Simulation summary

Compound  Symmetry  Case  Theory  Remark  Formation energy [eV]
NbMo5Ir2  P-4m2  neutral Nb vacancy, 32-atom cell, from the pure elements  DFT (PBEsol)  -  2.95
La9Ru4In5 intermetallic  I4/mmm  neutral interstitial ruthenium (Ru(i)), 36-atom cell, from the pure elements  MS-B86bl  doubtful: it includes the strain energy of another functional's geometry  0.91
NbCo7 intermetallic  Fm-3m  neutral vacant niobium site (VNb), 32-atom cell, Nb-rich  MACE-MPA-0 (machine-learned potential)  -  1.81
Ti4Fe3Pd intermetallic  P4/mmm  neutral vacant iron site (VFe) (site 2 of 3), 32-atom cell, from the pure elements  r2SCAN meta-GGA  doubtful  1.27
HgCd2STe2  I-4m2  neutral mercury antisite on the sulfur site (HgS), 30-atom cell, from the pure elements  r2SCAN meta-GGA  doubtful: it includes the strain energy of another functional's geometry  3.23
Pb7SeTe6  I4/mmm  neutral Pb vacancy (site 2 of 4), 28-atom cell, from the pure elements  DFT (PBEsol)  -  1.81
ZnBe2BaB2O6F2  P-3  neutral zinc antisite on the beryllium site (ZnBe), 42-atom cell, from the pure elements  optPBE-vdW  doubtful: it includes the strain energy of another functional's geometry  4.13
magnesium cadmium mercury telluride (MgCd5Hg2Te8)  Pm  neutral vacant tellurium site (VTe) (site 5 of 8), 32-atom cell, from the pure elements  r2SCAN meta-GGA  -  0.27
Zn4HgSTe4  Cm  neutral vacant zinc site (VZn) (next to 1 S), 30-atom cell, from the pure elements  PET-MAD-S 1.6 (machine-learned potential)  -  2.52
LaPt3Al2 intermetallic  Cmcm  neutral vacant lanthanum site (VLa), 24-atom cell, from the pure elements  optB88-vdW  doubtful: it includes the strain energy of another functional's geometry  4.84
titanium vanadium indium carbide (TiVInC)  P63mc  neutral interstitial titanium (Ti(i)), 32-atom cell, from the pure elements  r2SCAN+D3(BJ)-ATM  -  5.63
barium hafnium iron oxide (Ba3HfFe2O9)  P-3m1  neutral vacant barium site (VBa) (site 1 of 2), 30-atom cell, from the pure elements  r2SCAN meta-GGA  doubtful: two programs disagree under PBEsol  9.40